We ran collision-limit rate theory on CCSD(T)//ωB97X-D3(BJ) on gas-phase ligand exchange between Al(CH$_{3}$)$_{2}$Cl and Zn(C$_{2}$H$_{5}$)$_{2}$ to form Al(C$_{2}$H$_{5}$)(CH$_{3}$)Cl and Zn(C$_{2}$H$_{5}$)(CH$_{3}$) (remark: not checked against measurements; no saddle was found, and the real rate may be far lower) and found that its log10 of an upper bound on the rate constant in cm³ molecule⁻¹ s⁻¹ (100 °C, high-pressure limit) is -9.7, its log10 of an upper bound on the rate constant in cm³ molecule⁻¹ s⁻¹ (200 °C, high-pressure limit) is -9.6, its log10 of an upper bound on the rate constant in cm³ molecule⁻¹ s⁻¹ (300 °C, high-pressure limit) is -9.6 and its log10 of an upper bound on the rate constant in cm³ molecule⁻¹ s⁻¹ (400 °C, high-pressure limit) is -9.6.
We ran harmonic transition-state theory on RPBE//rev-vdW-DF2 on the reaction Al(CH3)2Cl* → Al(CH3)Cl* + CH3* on Al-terminated θ-CuAl2(001) precovered with 21.9 Cu per nm² (1.46 nm² cell) (remark: the layer has a lower arrangement that the search missed; the barrier may be too high, as the path starts above the reactants' lowest state; the surface itself rearranges; counts from the reactant's rearranged layer; the top may be too high, as its layer is in a higher form than the reactant's; the layer is metastable; may be too fast, as any rise to the separated fragments isn't counted) and found that its log10 of the reaction probability per collision from the gas (300 °C) is -9.5.
We ran rev-vdW-DF2//r²SCAN+rVV10 on the etch step *RuCl + *Cl → RuCl2(g) (the Ru is an adatom, and takes Cl from the terrace) on Ru(0001) with a terrace Cl density of 6.0 per nm² (1.01 nm² cell) (remark: not checked against measurements; its electronic state is in doubt; the open-shell product is less sure) and found that its overall barrier (largest rise from any state to a later one, desorption included) is 4.35 eV.
When an ordered monolayer of the silanetriol C8H20O3Si (O-H* + R-Si(OH)3 → O-Si(OH)2R* + H2O, R = octyl) on silanol-terminated alpha-quartz SiO$_{2}$(0001) (9.7 OH nm⁻², all geminal) (4.87 molecules per nm², 1 per cell) is calculated with rev-vdW-DF2 (remark: the silanes aren't cross-linked), the number of gauche bonds in the tails is 0 per cell, the mean number of bonds to the surface is 1 per molecule and the bond length from the molecule's Si to the surface's O is 1.67 Å.